Computed values

Q: What does r2SCAN give for AgF2 in P41212?
A: The largest altermagnetic splitting is 0.20 eV, the mean altermagnetic splitting is 0.064 eV and the lead of the best altermagnetic order over the best other is 1.7 meV per magnetic atom.

Task: estimate the r2SCAN+U result for InV₂O₄ in I4₁/amd, no. 141.
Answer: largest altermagnetic splitting 0.32 eV, mean altermagnetic splitting 0.060 eV and lead of the best altermagnetic order over the best other 5.6 meV per magnetic atom

Task: estimate the r2SCAN+U result for MnNbO₄ in I4₁md, no. 109.
Answer: largest altermagnetic splitting 0.28 eV, mean altermagnetic splitting 0.099 eV and lead of the best altermagnetic order over the best other 0.0 meV per magnetic atom

Q: What does r2SCAN+U give for GdMoO₃ in Pnma, no. 62?
A: The largest altermagnetic splitting is 0.15 eV, the mean altermagnetic splitting is 0.021 eV and the lead of the best altermagnetic order over the best other is 0.3 meV per magnetic atom.

Task: estimate the r2SCAN+U result for rhombohedral FeF₃ in R3̄c, no. 167.
Answer: largest altermagnetic splitting 0.14 eV and lead of the best altermagnetic order over the best other 41.4 meV per magnetic atom

Task: estimate the r2SCAN result for NaRuO3 in Imma.
Answer: largest altermagnetic splitting 0.28 eV, mean altermagnetic splitting 0.049 eV and lead of the best altermagnetic order over the best other 21.9 meV per magnetic atom

Q: What does r2SCAN give for NdFeO₃ perovskite?
A: The largest altermagnetic splitting is 0.07 eV, the mean altermagnetic splitting is 0.010 eV and the lead of the best altermagnetic order over the best other is 39.7 meV per magnetic atom.

Q: What does r2SCAN+U give for chalcocyanite (CuSO₄)?
A: The largest altermagnetic splitting is 0.15 eV, the mean altermagnetic splitting is 0.023 eV and the lead of the best altermagnetic order over the best other is 1.7 meV per magnetic atom.